{"compound": "rhombohedral BaMg2Ag4Zn", "space_group": "R-3m, no. 166", "system": "Li_Ag (13-fold site), sublattice concentration 1/16", "method": "r²SCAN+SOC", "remark": "doubtful: it includes the strain energy of another functional's geometry", "substitution energy [eV]": -0.08}
{"compound": "monoclinic Fe5Co3B4", "space_group": "Cm, no. 8", "system": "V_Co^0 (next to 4 B, 4 Co and 7 Fe), 36 atoms/cell", "method": "HSEsol", "density of states within about 0.4 eV of the Fermi level [states/eV per atom]": 0.285, "spin polarisation near the Fermi level [%]": -16.74, "net spin moment of the cell [μB]": 52.16, "largest spin moment on one atom [μB]": 3.169}